First-principles data

The reaction N-H* + Ru(cymene)(chd) → N-Ru(cymene)(chd·H)* (Ru(cymene)(chd) = (1,3-cyclohexadiene)(p-cymene)ruthenium) at a full inhibitor layer of acetylacetone (enol) (bound by Hacac + NH2* → C5H7O2* + NH3; 3.4 per nm²) on amorphous Si3N4 surface with 4.3 NH2 nm⁻² and 4.3 NH nm⁻² (1.16 nm² cell, gas at 10 Pa) was studied in transition-state theory on rev-vdW-DF2//r2SCAN+rVV10 (remark: not checked against measurements; from a constrained structure, not a true saddle; its edge-sharing tetrahedra may be unusually reactive; one patch of a glass that a learned potential made; the slab has a lower form; with estimated vibrations), where its log10 of the first-order rate constant for reaction of the adsorbed species, in s⁻¹, at 250 °C equals -44.0.
The reaction SiMe3(NHSiMe3) → hmds* + H* (by N-H scission, opening one of the surface's Si-O bonds; SiMe3(NHSiMe3) = hexamethyldisilazane) on methylated amorphous SiO2 (a model of SiOCH), with 2.8 Si-CH3 and 1.4 OH per nm² (1.45 nm² cell, gas at 10 Pa) was studied in transition-state theory on rev-vdW-DF2//r2SCAN+rVV10 (remark: this method missed its lab check on sticking probabilities; a higher saddle may lie on the way; one patch of a glass that a learned potential made; the saddle may be that of another motion; the slab may have a lower form; with estimated vibrations), where its log10 of the first-order rate constant for reaction of the adsorbed species, in s⁻¹, at 250 °C equals -8.4.
The reaction HfCl4 → HfCl3* + Cl* at a full inhibitor layer of acetic acid (bound by AcOH → C2H3O2* + ½ H2; 7.6 per nm²) on clean (0001) surface of ruthenium (1.57 nm² cell, gas at 10 Pa) was studied in transition-state theory on optB88-vdW//r2SCAN+rVV10 (remark: not checked against measurements; the inhibitors move aside, over an unknown barrier; with estimated vibrations), where its log10 of the first-order rate constant for reaction of the adsorbed species, in s⁻¹, at 250 °C equals -6.5.
Within transition-state theory on rev-vdW-DF2//r2SCAN+rVV10, the reaction [C2H3O2]* + Hf(OiPr)4 → OiPr* + [C2H3O2]Hf(OiPr)3* (Hf(OiPr)4 = tetraisopropoxohafnium) at a full inhibitor layer of acetic acid (bound by AcOH → C2H3O2* + ½ H2; 7.4 per nm²), less one molecule per cell, on bare W(110) (1.48 nm² cell, gas at 10 Pa) (remark: not checked against measurements; from a constrained structure, not a true saddle; with estimated vibrations) is found to have a log10 of the first-order rate constant for reaction of the adsorbed species, in s⁻¹, at 250 °C of -34.5.
The reaction [C5H7O2]* + Hf(OtBu)4 → OtBu* + [C5H7O2]Hf(OtBu)3* (Hf(OtBu)4 = tetrakis(tert-butoxo)hafnium) at a full inhibitor layer of acetylacetone (enol) (bound by Hacac + OH* → C5H7O2* + H2O; 3.3 per nm²), less one molecule per cell, on amorphous HfO2 with 6.7×10¹⁴ OH/cm² (1.19 nm² cell, gas at 10 Pa) was studied in transition-state theory on rev-vdW-DF2//r2SCAN+rVV10 (remark: not checked against measurements; an unconfirmed saddle; crowded by its periodic images; one patch of a glass that a learned potential made; with estimated vibrations), where its log10 of the first-order rate constant for reaction of the adsorbed species, in s⁻¹, at 250 °C equals -9.3.
The reaction O-H* + Mo(MeCp)(CO)2(NO) → O-Mo(CO)2(NO)* + MeCpH (Mo(MeCp)(CO)2(NO) = dicarbonyl(methylcyclopentadienyl)(nitrosyl)molybdenum) at a full inhibitor layer of bis(dimethylamino)dimethylsilane (bound by SiMe2(NMe2)2 + H* → SiC4H12N* + C2H7N; 1.8 per nm²) on amorphous Al2O3 with 7.2×10¹⁴ OH/cm² (1.11 nm² cell, gas at 10 Pa) was studied in transition-state theory on ωB97M-V//r2SCAN+rVV10 (remark: not checked against measurements; an unconfirmed saddle; one patch of a glass that a learned potential made; the slab has a lower form; with estimated vibrations), where its log10 of the first-order rate constant for reaction of the adsorbed species, in s⁻¹, at 250 °C equals -11.4.
Within transition-state theory on optB88-vdW//r2SCAN+rVV10, the reaction [C5H7O2]* + HfCp(NMe2)3 → NMe2* + [C5H7O2]Hf(C5H5)(NMe2)2* (HfCp(NMe2)3 = (cyclopentadienyl)tris(dimethylamido)hafnium) at a full inhibitor layer of acetylacetone (enol) (bound by Hacac → C5H7O2* + ½ H2; 2.7 per nm²) on clean (111) surface of copper (1.48 nm² cell, gas at 10 Pa) (remark: not checked against measurements; an unconfirmed saddle; with estimated vibrations) is found to have a log10 of the first-order rate constant for reaction of the adsorbed species, in s⁻¹, at 250 °C of -2.1.